DFT results

Formula & Case & Theory & Remark & Result \\
\hline
one tungsten atom incorporated on the nickel sublattice of NiSi at 3.3 Å below the Ni/Si-terminated (010) face & axis convention b < a < c & rev-vdW-DF2 & - & W z-coordinate relative to the top atoms of the clean slab (positive towards vacuum) -3.23 Å; deviation of the tungsten atom from the regular lattice position 0.22 Å; shortest W–Si distance 2.39 Å; shortest W–Ni distance 2.69 Å; Bader effective charge of W 0.05 e; maximum relaxation distance of any host atom 0.24 Å \\
fluorine substituting for oxygen in amorphous indium gallium oxide with In:Ga = 1:5 & site: O, original bonds: Ga 1.89/1.93/2.06/2.28 Å, Fermi level: CBM, reference states: ½F$_2$ and ½O$_2$ & hybrid DFT (HSE06) & a learned potential made the glass; not checked against measurements; one site in one model; includes a lasting rearrangement of the glass & formation energy in charge state +1 -0.96 eV; formation energy in charge state -1 0.69 eV \\
interstitial metal impurity, Ru, in hydrogenated amorphous Si with 10 at.% H & charge state -1, averaged over the lowest-energy site in each cell & DFT (r2SCAN) & a learned potential made the glass; an electronic state is unsure & total magnetic moment 1 μ_B \\
disordered RuO$_2$ on Ru(0001) with an OH density of 3.8 nm⁻² (ruthenium native-oxide model) & reaction O-H* + Hf(NMe2)4 → O-Hf(NMe2)3* + HNMe2 (Hf(NMe2)4 = tetrakis(dimethylamido)hafnium), surface cell area 1.57 nm², p = 10 Pa & transition-state theory on optB88-vdW//r²SCAN+rVV10 & r2SCAN+rVV10 missed its lab check on sticking probabilities; its electronic state is in doubt; one patch of a glass that a learned potential made & log10 of the reverse rate constant in s⁻¹ at 250 °C 10.6; log10 of the reactive sticking probability at 250 °C 0.0 \\
Cu2O(100) with 5.6 bridging OH per nm² (a model of copper's native oxide) & HfCl4 adsorbed on a full inhibitor layer of butylphosphonic acid (bound by BuPO3H2 + OH* → PC4H10O3* + H2O; 5.6 per nm²), 1.43 nm² cell & r²SCAN+rVV10 & not checked against measurements & energy of molecular adsorption, with negative values meaning bound -0.32 eV \\
heavily beryllium-doped InAs (F-43m, 1.1×10²¹ dopant atoms/cm³ on 6.25% of the indium sites) & periodically repeated neutral impurity, at the pure host's r2SCAN+rVV10 lattice constants, SOC not included & TASK on r²SCAN geometries & not checked against measurements & free holes per dopant 1 \\
missing O atom with 2 F atoms added, near the boundary of amorphous SiO$_2$ on amorphous InGaZnO$_4$ & 0.3 Å into the a-SiO$_2$ from interface 1 & HISS & one site in one model; the same calculation in HSE06 missed its lab check & trap energy E$_T$ − E$_V$ for the +2/+1 transition, with respect to the a-InGaZnO$_4$ valence band 0.40 eV; trap energy E$_T$ − E$_V$ for the +1/0 transition, with respect to the a-InGaZnO$_4$ valence band 1.20 eV \\
wurtzite-type Al$_{0.67}$Sc$_{0.33}$N with gadolinium substituted on 2.08% of the cation sites & zero stress, one Al$_{31}$Sc$_{16}$GdN$_{48}$ SQS supercell, coherent switching path through the planar layered-hexagonal structure & r²SCAN+rVV10 & 4f levels left out & V/N$_{cation}$ at the transition state 22.33 Å³; c/a ratio in the transition-state geometry 1.292; calculated band gap E$_g$ (at the transition state) 1.92 eV \\